Computed values

Bi2PbTiO6 in Pmm2 by PBEsol → mean atomic volume 16.8 Å3/atom
ordered Sn0.375Si0.625 in Pmm2 by PBEsol → mean atomic volume 24.9 Å3/atom
InGaP2 in Cm by PBE+D3 → mean atomic volume 23.5 Å3/atom
ordered Sn0.125Si0.375Ge0.5 in Amm2 by GFN1-xTB (tight binding) → mean atomic volume 24.1 Å3/atom